Calculated properties

| compound | system | theory | remark | doping-induced change in vacuum-level offset (absolute value) [eV] |
|---|---|---|---|---|
| unsupported 6-cation-layer HfO2 (-111) slab cleaved from the monoclinic P21/c phase | 2 H2O per face per 44 Å² cell, 2 Gd_Hf and 1 O vacancy, dopants in the central layers | LDA on r2SCAN+rVV10 geometries | not checked against measurements; sensitive to the arrangement of H | 0.50 |
| isolated slab with 6 metal-atom layers built from bulk P42/nmc ZrO2 in the (101) orientation | indexed on a 3.6 × 3.6 × 5.2 Å cell, with 2 H2O taken up on each face, doped with 1 Ti for Zr per 45 Å² cell, dopants in the middle layers | r2SCAN+rVV10 | not checked against measurements; sensitive to the arrangement of H | 0.02 |